According to DD-PBE0 on HSE06 geometries, C on Si's site next to Sc on Si's site in 4H-SiC [P63mc] (4H polytype, charge 0, spin 1/2, on the hexagonal site of Si and the quasi-cubic site of Si, about Cs symmetry, nucleus: C with 4 Si at 1.88 to 1.89 Å, 2.93 Å from the atom with the most spin) has an isotropic ¹³C hyperfine coupling a of 12.2 MHz, an axial ¹³C hyperfine coupling b (A∥ = a + 2b) of 4.20 MHz and a net spin on the atom (in its Voronoi cell) of 0.038 electrons.